First-principles data

formula & symmetry & system & theory & work function [eV] \\
\hline
Ag3NiF6 & P21/c & (111) surface & r²SCAN & 6.30 \\
ScRh2Si2 & I4/mmm & (001) surface & r²SCAN & 3.31 \\